DFT results

| compound | symmetry | system | method | remark | result |
|---|---|---|---|---|---|
| VRu2Si | Fm-3m | at 7.5 GPa | DFT-LDA | not the ground state | electronic DOS in a window of about ±0.2 eV centered on the Fermi energy 1.084 states/eV per atom; average Fermi velocity 1.908 10⁵ m/s; spin polarisation near the Fermi level 23.73 %; maximum atom-resolved spin moment 0.318 μB |
| tungstenite (tungsten disulfide) | P63/mmc, no. 194 | (0001) biaxial strain, ε_∥ = +2%, ε_⊥ = 0 | r²SCAN+D3(BJ) | - | ΔE vs. the undeformed cell 13.39 meV/atom; half-trace of the in-plane stress tensor (compression negative) 5.866 GPa |
| Cu3BS4 | I-42m, no. 121 | - | r²SCAN+D3(BJ)-ATM+SOC | - | electronic DOS in a window of about ±0.2 eV centered on the Fermi energy 0.597 states/eV per atom |
| Au2Ca2PAs | P3m1, no. 156 | external pressure of 4 GPa | DFT (PBEsol) | - | theoretical band gap 0.00 eV |
| RuTa | Pnma, no. 62 | - | DFT (PBEsol) | - | electronic DOS in a window of about ±0.2 eV centered on the Fermi energy 0.793 states/eV per atom |
| MgSr2NSb | P4/mmm, no. 123 | - | r2SCAN meta-GGA | - | volume 24.3 Å³/atom |
| Pb3BaO4 | I4mm, no. 107 | uniaxially strained by +1.5% along [100], zero transverse strain | r2SCAN meta-GGA | - | frequency of the lowest Γ-point optical mode (negative values denote imaginary frequencies) 58.66 cm⁻¹; direction-averaged optical dielectric constant 5.310; directionally averaged long-wavelength refractive index 2.304 |
| BaMgHg2Al2 | P-3m1 | on the lattice of BaMgAu2Al2 | PET-MAD-S 1.6 (machine-learned potential) | without LO-TO splitting | highest-frequency Γ mode without LO–TO splitting 296 cm⁻¹ |